Computed values

Q: What does r2SCAN+rVV10 with PBEsol's Born charges and ε∞ give for perovskite SrTiO3 with 1 Nb for Ti and 1 N for O in 8 formula units (lowest arrangement found, stress-free, space group P1, pseudocubic axes a ≤ b ≤ c, single domain at 0 K and fixed strain) (remark: this method missed its lab check; seems to include a switch that may be irreversible; the cell is polar, so this may be a frozen ferroelectric's response; omits the quantum motion that keeps real SrTiO3 non-polar)?
A: The effective k value along b over ±1 MV/cm is 208, the b-axis induced polarization at E = 1 MV/cm (stiffer bias polarity) is 12.34 μC/cm², the stored energy density at 1 MV/cm along the b axis for the stiffer field polarity is 4.44 J/cm³, the change in polarization on applying 1 MV/cm along the softer of the ±b directions is 24.31 μC/cm² and the energy storage density at 1 MV/cm along b, in the softer direction is 3.96 J/cm³.

Q: What does PBEsol on HSE06 geometries give for an O vacancy (charge +2; 1.7 Å into the amorphous ZrO2 from the interface; nearest its centre are O at 1.4 Å, Al at 1.6 Å and O at 1.7 Å) in a stack of amorphous ZrO2 on amorphous Al2O3 (remark: atoms' shifts narrowly missed their lab check; one small model of the interface; includes a wider rearrangement of the stack)?
A: The initial-state shift in the 1s binding energy of one oxygen atom caused by the defect centered 3.5 Å away is 0.28 eV, the initial-state shift in the 3d binding energy of one zirconium atom caused by the defect centered 3.6 Å away is 0.99 eV, the defect-induced O 1s core-level binding energy shift (initial-state approximation, single atom at 3.6 Å from the defect centre, lower-valued of 2 groups there) is 0.38 eV, the defect-induced O 1s core-level binding energy shift (initial-state approximation, single atom at 3.6 Å from the defect centre, higher-valued of 2 groups there) is 0.47 eV and the initial-state shift in the 2p binding energy of one aluminum atom caused by the defect centered 3.7 Å away is 0.28 eV.

Task: estimate the rev-vdW-DF2 result for Cu(CH3C(O)CHC(CH2)O) adsorbed on Al-terminated θ-CuAl2(001).
Answer: r(Cu–O) within the adsorbate 2.16 angstrom

Q: What does r2SCAN+rVV10 give for the reaction Si-CH3 + H2 → Si-H + CH4 of one molecule with one Si-CH3 bond in hydrogenated amorphous silicon carbonitride (SiCN:H) with 39% H (modelled as Si36N22C28H54) (at one 1.87 Å bond picked for a low transition state, with the attacked Si bonded to 2 N and 2 C, and the leaving C to 3 H and 1 Si at angles of 109°, 110° and 114° to the bond) (remark: barely checked against measurements; the glass is a bond-switching model; other bonds change too; probably about 0.2 eV too low, to judge by coupled cluster on molecules)?
A: The transition state energy ETS (referenced to the free gas and pristine glass) is 2.56 eV and the barrier height from the molecule's lowest-energy configuration adjacent to the bond is 2.65 eV.

Q: What does rev-vdW-DF2 give for cyclo[C(CH2CH3)(SiI2)CHCHCHCH]* → cyclo[C(CH2CH3)(SiI)CHCHCHCH]* + I* on Ru/Si-terminated CsCl-type RuSi(110) (remark: not checked against measurements)?
A: The energy change of the surface reaction, each species adsorbed on its own is -0.33 eV.

Task: estimate the r2SCAN result for Pt on In's site in ZnInGaO4 (R3m) (ordered model, charge +1).
Answer: on-site IFC of Pt (softest axis) 35.1 eV/Å², on-site force constant of Pt along the intermediate principal axis 43.2 eV/Å² and on-site spring constant k_max of platinum in the direction of greatest stiffness 43.2 eV/Å²

Q: What does harmonic transition-state theory on RPBE//rev-vdW-DF2 give for the reaction Ti(N(CH3)2)2(NH3)Cl* → Ti(N(CH3)2)2Cl* + NH3* on N/Ti-terminated TiN(100) (remark: no saddle was found on the path)?
A: The log10 of the forward rate coefficient in s⁻¹ at 200 °C is 7.2, the log10 of the forward rate coefficient in s⁻¹ at 300 °C is 8.3, the log10 of the forward rate coefficient in s⁻¹ at 400 °C is 9.0 and the log₁₀(k_−1/s⁻¹), reverse step, per site with θ = 1 for each reacting adsorbate, T = 300 °C is 7.6.

Q: What does ωB97X-D3(BJ) give for gaseous GeF4(NMe3)⁺ (doublet, in loosely held pieces, cation of: tetrafluoro(trimethylamine)germanium)?
A: The Ge partial atomic charge (Hirshfeld) is 0.79 e, the min. signed Hirshfeld charge on one F atom is -0.20 e, the highest q_Hirshfeld among the F atoms is -0.18 e, the Hirshfeld spin population on the Ge atom is 0.00 and the Hirshfeld spin population per F atom is 0.00.

Task: estimate the DD-PBE0 on HSE06 geometries result for the point defect H(i) in A-lanthana (charge 0, spin 1/2, about D3d symmetry, nucleus: La with 7 O at 2.37 to 2.74 Å and 1 H at 2.74 Å, 2.74 Å from the atom with the most spin, mean of 6 alike) (remark: this charge is never the stable one; the isotropic part lacks core polarization).
Answer: isotropic hyperfine constant a_iso of ¹³⁹La -18.8 MHz and anisotropic HF constant b of ¹³⁹La (defined by A∥ = a + 2b) 0.48 MHz

Task: estimate the DD-r2SCAN result for the point defect Hg(Si) in α-quartz silicon dioxide (P3_221) (energetically preferred configuration in each charge state) (remark: a doubtful state; depends on the cell's size; not checked against measurements).
Answer: V_rel (q = 0) 41.7 Å³, rate of change of formation energy with (001) in-plane biaxial tensile strain at charge 0 -223 meV/%, strain derivative of the defect formation energy for uniaxial stress along [100] (tensile strain positive), charge state 0, minimum over defect orientations -165 meV/% and highest slope of formation energy vs. tensile strain among defect orientations, uniaxial stress along [100], charge 0 -14 meV/%

Q: What does ωB97M-V//PBE0-D3(BJ) give for the gas-phase reaction WCl6 + HF → WFCl5 + HCl?
A: The reaction enthalpy change, ΔH_rxn (298 K) is -32.0 kJ mol⁻¹, the Gibbs energy change on reaction at 298 K and 1 bar is -37 kJ mol⁻¹, the Gibbs energy change on reaction at 500 K and 1 bar is -41 kJ mol⁻¹ and the Gibbs energy change on reaction at 700 K and 1 bar is -45 kJ mol⁻¹.

Task: estimate the rev-vdW-DF2 result for a 5-atom Bi cluster on monolayer h-BN (lowest form found, unreacted with the surface) (remark: the same calculation in r2SCAN+rVV10 missed its lab check).
Answer: energy per atom to break the cluster up completely into isolated adatoms on the surface 2.03 eV, ΔE for detaching one adatom to infinite separation on the surface 1.46 eV, binding energy per atom relative to free atoms (positive = bound) 2.22 eV and fragmentation energy into adsorbed clusters of 3 and 2 atoms 2.14 eV